Computed values

1. LaCuIn$_{3}$ [#42]: r²SCAN mean atomic volume 23.9 A^3/atom
2. VWRhPt [#47], platinum-site copper, 1/8 substitution: rVV10 (remark: doubtful: it includes the strain energy of another functional's geometry) energy of substitution 1.42 eV
3. RuSe2 [C2/m], sheet, 1 layer: rev-vdW-DF2 calculated lowest direct bandgap 0.541 eV
4. Zr$_{7}$As$_{4}$ [#2], arsenic-site lead (site 4 of 4), 1/16 substitution: DFT-LDA DOS within ~0.4 eV of E$_{F}$ 0.735 states/eV per atom
5. Y4SnSbSe2 [P2/m]: PET-OMat-S (machine-learned potential) G$_{Hill}$ 33.65 GPa, Young's modulus (Voigt–Reuss–Hill average) 85.19 GPa, Poisson's ratio (Hill) 0.266, polycrystalline P-wave velocity 4.280 km/s, isotropic aggregate V$_{S}$ 2.418 km/s, Θ$_{D}$ (elastic) 266.2 K
6. Ni2SiO4 [Fd-3m], Ti substituting for Si, 1 in 4: DD-r2SCANH calculated largest energy gap near the Fermi level 4.588 eV, calculated energy gap between occupied and unoccupied states 4.588 eV, net spin magnetisation per cell 16 Bohr magnetons, maximum atom-resolved spin moment 1.725 Bohr magnetons
7. Fe$_{4}$Co$_{3}$Ni [#166], neutral nickel monovacancy, periodic cell with 32 atoms: r²SCAN average outward displacement of the defect's nearest neighbors -0.102 Å, maximum host-atom displacement 0.109 Å
8. SrPdIn [P-62m], (10-10) surface, 6.5 Å film: r2SCAN+D3(BJ)-ATM work function 2.54 eV
9. LuZn$_{2}$ (110) surface [#74], 5.5 Å slab: HISS calculated E$_{gap}$ 0.00 eV
10. TiVC [#119]: MACE-MPA-0 (machine-learned potential) (remark: without LO-TO splitting) highest optical phonon frequency at Γ 661 cm-1
11. ordered W$_{0.0625}$Mo$_{0.9375}$ [#65], neutral molybdenum monovacancy (site 1 of 7), 32-atom simulation cell, W-rich chemical potentials: r2SCAN+SOC (remark: doubtful: it includes the strain energy of another functional's geometry) E$_{form}$ 3.23 eV
12. RuRh$_{2}$ [#164], neutral hydrogen interstitial defect, 27-atom simulation cell, Ru-rich chemical potentials: GGA-PBEsol E$_{form}$ 0.00 eV
13. MnCo8 [I4/mmm], (001) surface, 6.9 Å film: r²SCAN magnetic moment per atom 2.09 μB per atom
14. SrPtAu$_{11}$ [#2], neutral hydrogen interstitial defect, 26-atom supercell, elemental reference states: r²SCAN E$_{form}$ 0.43 eV
15. Ta$_{3}$Nb$_{2}$Au (110) surface [#123], 9.4 Å slab: r²SCAN ⟨d$_{NN}$⟩ 2.748 Å, distance between the top and bottom atomic planes of the slab 7.257 Å, minimum atomic pair distance r$_{min}$ 2.714 Å
16. LaMn$_{2}$GeSi (100) surface [#107], 8.0 Å slab: GGA-PBEsol calculated E$_{gap}$ 0.00 eV